Simulation summary

Task: estimate the DFT (r2SCAN) result for monoclinic Y8PtZn2 [C2/m].
Answer: mean Bader basin volume (Y) 22.3 Å³, mean Bader basin volume (Pt) 43.8 Å³ and mean Bader basin volume (Zn) 37.3 Å³

Q: What does DFT (r2SCAN) give for Cs4Zn3F10 [Cmce]?
A: The mean Bader basin volume (Cs) is 33.7 Å³, the mean Bader basin volume (Zn) is 8.6 Å³ and the mean Bader basin volume (F) is 14.8 Å³.

Task: estimate the DFT (r2SCAN) result for hexagonal Zn2In2O5 [P6_3/mmc].
Answer: mean Bader basin volume (Zn) 11.0 Å³, mean Bader basin volume (In) 12.5 Å³ and mean Bader basin volume (O) 13.8 Å³

Q: What does DFT (r2SCAN) give for trigonal YbMg2RuH8 [P-3m1]?
A: The mean Bader basin volume (Yb) is 16.7 Å³, the mean Bader basin volume (Mg) is 5.5 Å³, the mean Bader basin volume (Ru) is 17.2 Å³ and the mean Bader basin volume (H) is 8.4 Å³.

Task: estimate the DFT (r2SCAN) result for Ti2Cu3Al [P63/mmc].
Answer: mean Bader basin volume (Ti) 12.0 Å³, mean Bader basin volume (Cu) 16.5 Å³ and mean Bader basin volume (Al) 10.0 Å³

Task: estimate the DFT (r2SCAN) result for monoclinic AlPO4 [P2_1].
Answer: mean Bader basin volume (Al) 3.5 Å³, mean Bader basin volume (P) 2.6 Å³ and mean Bader basin volume (O) 19.2 Å³

Q: What does DFT (r2SCAN) give for tetragonal Mg2Rh4GaSi [P4/mmm]?
A: The mean Bader basin volume (Mg) is 4.7 Å³, the mean Bader basin volume (Rh) is 18.6 Å³, the mean Bader basin volume (Ga) is 12.2 Å³ and the mean Bader basin volume (Si) is 11.9 Å³.

Task: estimate the DFT (r2SCAN) result for tetragonal MnPd6As [P4/mmm].
Answer: mean Bader basin volume (Mn) 10.9 Å³, mean Bader basin volume (Pd) 15.6 Å³ and mean Bader basin volume (As) 15.1 Å³

Q: What does DFT (r2SCAN) give for TiMnRh6 [P4/mmm]?
A: The mean Bader basin volume (Ti) is 8.8 Å³, the mean Bader basin volume (Mn) is 9.9 Å³ and the mean Bader basin volume (Rh) is 15.4 Å³.

Q: What does DFT (r2SCAN) give for orthorhombic Zr4FeN2 [Cmcm]?
A: The mean Bader basin volume (Zr) is 14.4 Å³, the mean Bader basin volume (Fe) is 22.4 Å³ and the mean Bader basin volume (N) is 12.9 Å³.

Task: estimate the DFT (r2SCAN) result for hexagonal Sc7As3 [P6_3mc].
Answer: mean Bader basin volume (Sc) 16.6 Å³ and mean Bader basin volume (As) 31.2 Å³

Q: What does DFT (r2SCAN) give for tetragonal HfNbRu2 [P4/mmm]?
A: The mean Bader basin volume (Hf) is 12.6 Å³, the mean Bader basin volume (Nb) is 13.6 Å³ and the mean Bader basin volume (Ru) is 19.4 Å³.

Task: estimate the r2SCAN+rVV10 result for tetragonal BaMg2As2 [I4/mmm].
Answer: mean Bader basin volume (Ba) 29.1 Å³, mean Bader basin volume (Mg) 6.5 Å³ and mean Bader basin volume (As) 42.8 Å³

Task: estimate the DFT (r2SCAN) result for tetragonal La3W2N6 [I4/mmm].
Answer: mean Bader basin volume (La) 18.8 Å³, mean Bader basin volume (W) 12.4 Å³ and mean Bader basin volume (N) 13.2 Å³

Q: What does DFT (r2SCAN) give for orthorhombic Ca3AgSn2 [Pnma]?
A: The mean Bader basin volume (Ca) is 16.3 Å³, the mean Bader basin volume (Ag) is 28.0 Å³ and the mean Bader basin volume (Sn) is 47.1 Å³.

Q: What does r2SCAN+rVV10 give for monoclinic Tl3InSb2Se6 [C2/m]?
A: The mean Bader basin volume (Tl) is 29.9 Å³, the mean Bader basin volume (In) is 17.2 Å³, the mean Bader basin volume (Sb) is 22.4 Å³ and the mean Bader basin volume (Se) is 30.2 Å³.

Task: estimate the DFT (r2SCAN) result for trigonal Ca2Mg12In7 [P-3].
Answer: mean Bader basin volume (Ca) 16.0 Å³, mean Bader basin volume (Mg) 9.1 Å³ and mean Bader basin volume (In) 51.7 Å³

Q: What does r2SCAN+rVV10 give for rhombohedral KYPo2 [R-3m]?
A: The mean Bader basin volume (K) is 22.7 Å³, the mean Bader basin volume (Y) is 17.4 Å³ and the mean Bader basin volume (Po) is 54.6 Å³.

Task: estimate the DFT (r2SCAN) result for orthorhombic Ni3P [Cmcm].
Answer: mean Bader basin volume (Ni) 10.3 Å³ and mean Bader basin volume (P) 11.9 Å³

Q: What does r2SCAN+U give for rhombohedral Ba4NiFe3O12 [R-3m]?
A: The mean Bader basin volume (Ba) is 21.2 Å³, the mean Bader basin volume (Ni) is 6.5 Å³, the mean Bader basin volume (Fe) is 6.9 Å³ and the mean Bader basin volume (O) is 12.1 Å³.

Task: estimate the r2SCAN+rVV10 result for rhombohedral Rb2SrNb6Cl18 [R-3].
Answer: mean Bader basin volume (Rb) 27.4 Å³, mean Bader basin volume (Sr) 18.8 Å³, mean Bader basin volume (Nb) 13.7 Å³ and mean Bader basin volume (Cl) 27.7 Å³

Task: estimate the DFT (r2SCAN) result for TlPa(BO3)2 [C2/c].
Answer: mean Bader basin volume (Tl) 29.8 Å³, mean Bader basin volume (Pa) 16.0 Å³, mean Bader basin volume (B) 1.7 Å³ and mean Bader basin volume (O) 16.6 Å³

Q: What does r2SCAN+rVV10 give for monoclinic TlIn5Br6 [C2/m]?
A: The mean Bader basin volume (Tl) is 32.7 Å³, the mean Bader basin volume (In) is 31.4 Å³ and the mean Bader basin volume (Br) is 38.9 Å³.

Task: estimate the r2SCAN+rVV10 result for rhombohedral La2BiSb [R-3m].
Answer: mean Bader basin volume (La) 24.8 Å³, mean Bader basin volume (Bi) 47.0 Å³ and mean Bader basin volume (Sb) 45.6 Å³

Task: estimate the DFT (r2SCAN) result for monoclinic La8In2Bi [C2/m].
Answer: mean Bader basin volume (La) 30.9 Å³, mean Bader basin volume (In) 37.5 Å³ and mean Bader basin volume (Bi) 45.2 Å³

Task: estimate the r2SCAN+rVV10 result for triclinic C16H10Br2O3 [P-1].
Answer: mean Bader basin volume (C) 10.2 Å³, mean Bader basin volume (H) 6.5 Å³, mean Bader basin volume (O) 16.6 Å³ and mean Bader basin volume (Br) 36.1 Å³

Q: What does DFT (r2SCAN) give for Sr8Ag2Au [C2/m]?
A: The mean Bader basin volume (Sr) is 35.9 Å³, the mean Bader basin volume (Ag) is 67.2 Å³ and the mean Bader basin volume (Au) is 70.1 Å³.

Task: estimate the DFT (r2SCAN) result for orthorhombic Nb6PdAu [Cmmm].
Answer: mean Bader basin volume (Nb) 16.3 Å³, mean Bader basin volume (Pd) 19.6 Å³ and mean Bader basin volume (Au) 22.1 Å³

Task: estimate the DFT (r2SCAN) result for marcasite-type CoAs2.
Answer: mean Bader basin volume (Co) 11.0 Å³ and mean Bader basin volume (As) 17.6 Å³

Q: What does DFT (r2SCAN) give for tetragonal La8Ge5Te [I-4]?
A: The mean Bader basin volume (La) is 25.2 Å³, the mean Bader basin volume (Ge) is 35.7 Å³ and the mean Bader basin volume (Te) is 39.8 Å³.

Task: estimate the DFT (r2SCAN) result for rhombohedral Ca3Cu8Ga [R3m].
Answer: mean Bader basin volume (Ca) 12.9 Å³, mean Bader basin volume (Cu) 16.5 Å³ and mean Bader basin volume (Ga) 19.7 Å³

Q: What does r2SCAN+rVV10 give for monoclinic C15H11F3N2O2Pd [Cc]?
A: The mean Bader basin volume (N) is 14.9 Å³, the mean Bader basin volume (H) is 6.3 Å³, the mean Bader basin volume (Pd) is 19.2 Å³, the mean Bader basin volume (C) is 9.6 Å³, the mean Bader basin volume (O) is 16.4 Å³ and the mean Bader basin volume (F) is 15.8 Å³.